Simulation summary

Formula, Case, Theory, Remark, Result
pristine TiN(100), "reaction C2H5S2* → C2H4 + HS* + S* at a full inhibitor layer of 1,2-ethanedithiol (bound by ethanedithiol → C2H5S2* + ½ H2; 3.4 per nm²), 1.78 nm² cell", rev-vdW-DF2//r2SCAN+rVV10, r2SCAN+rVV10 missed its lab check on layers' densities and losses; a structure isn't fully relaxed; the reference surface relaxed to a lower form, activation barrier 1.64 eV
OH-terminated amorphous HfO2 (6.7 OH nm⁻²), "reaction O-H* + Hf(OiPr)4 → O-Hf(OiPr)3* + iPrOH (Hf(OiPr)4 = tetraisopropoxohafnium) at a full inhibitor layer of aniline (bound by aniline + OH* → C6H6N* + H2O; 4.2 per nm²), less one molecule per cell,, 1.19 nm² cell, gas at 10 Pa", transition-state theory on optB88-vdW//r2SCAN+rVV10, "not checked against measurements; crowded by its periodic images; from a constrained structure, not a true saddle; one patch of a glass that a learned potential made; the true top may be higher; with estimated vibrations", log10 of the rate constant of the reaction from the adsorbed state in s⁻¹ (250 °C) 2.1